According to HSE06 hybrid DFT, the (Ga_{Al}–Y_{Al}) defect complex in α-aluminum(III) oxide (space group R3̄c) (charge -1, spin 1/2, about C1 symmetry, nucleus: Al with 6 O at 1.70 to 2.05 Å, 3.82 Å from the atom with the most spin) (remark: this charge is never the stable one) has a ²⁷Al quadrupolar coupling constant of -13.8 MHz, a quadrupole asymmetry parameter of 0.19, an atomic spin population (Voronoi partitioning) of 0.005 electrons, a s-orbital spin population in the atom's PAW sphere of 0.003 electrons, a net p-electron spin within the atom's projector augmented-wave sphere of 0.002 electrons and an atomic d spin population ρd (PAW sphere) of 0.002 electrons. According to rev-vdW-DF2, the band of the Si-O stretch of OH bonded to Hf and Si (one mode per cell) at the reacting site after the step O-H* + O-Hf(OH)3* → (O)2Hf(OH)2* + H2O (earlier: HfCl4 binds at O-H and loses Cl as HCl, then H2O replaces the grafted group's Cl with OH, releasing HCl (three times)) on amorphous SiO₂ surface model (OH coverage = 4.1 nm⁻²) (1.5 nm² cell) (remark: one small patch, and a learned potential made the glass; the product may have lower forms) has a mean bond distance of the stretching bonds of 1.674 Å.